Computed values

We ran r²SCAN on Al$_{12}$Mo (Im$\bar{3}$) (face: (1 1 0), rich: Al) and found that its minimum surface energy over (110) terminations at the highest allowed aluminum chemical potential is 1.16 J m-2. We ran r²SCAN on CsCl-type AlIr (face: (1 1 0), rich: Al) and found that its minimum surface energy over (110) terminations at the highest allowed aluminum chemical potential is 1.97 J m-2.